We ran SevenNet-0 (machine-learned potential) on Ti₃MoCo₂Si₂Ge [Pm] (remark: doubtful: the cell and its end members may not have kept one structure) and found that its energy of mixing from Ti3MoCo2Si3 and Ti3MoCo2Ge3 in the Amm2 structure is -8.416 meV/atom.
We ran HSE06 hybrid DFT on Ti₃MoCo₂SiGe₂ [Pm] (remark: doubtful: it includes the strain energy of another functional's geometry) and found that its energy of mixing from Ti3MoCo2Si3 and Ti3MoCo2Ge3 in the Amm2 structure is 12.16 meV/atom.